TiTe2S in P21/m; rVV10; formation energy per atom: -0.66 eV/atom
ScAlSi in #189; PBEsol; formation energy per atom: -0.60 eV/atom
YInSi2O7 in #5; r2SCAN; formation energy per atom: -3.04 eV/atom
Sr4SeTe3 in Cmmm; mBEEF; formation energy per atom: -2.03 eV/atom
Ge2Si in #74; MACE-MPA-0 (machine-learned potential); formation energy per atom: 0.01 eV/atom
La6BiPSe4 in C2/m; OFR2 (remark: doubtful: it includes the strain energy of another functional's geometry); formation energy per atom: -1.92 eV/atom
MgY3S in #221; LDA; formation energy per atom: -0.83 eV/atom
ZrHfAlC in #164; LDA; formation energy per atom: -0.73 eV/atom
Co4HfNbSi4 in Cmmm; BLYP; formation energy per atom: -0.47 eV/atom
LaPdGaAl2 in #44; MACE-MPA-0 (machine-learned potential); formation energy per atom: -0.73 eV/atom
AlZn3 in #166; PBEsol; formation energy per atom: 0.03 eV/atom
In3GaP3Sb in #160; MACE-MPA-0 (machine-learned potential); formation energy per atom: -0.22 eV/atom
Hf4Ir4Bi3Sb in #215; PBEsol; formation energy per atom: -0.66 eV/atom
InGa2Se2 in R3m; LDA; formation energy per atom: -0.35 eV/atom
CsAuS in #63; PBEsol; formation energy per atom: -0.77 eV/atom
NaInS2 in P3m1; PBEsol; formation energy per atom: -0.85 eV/atom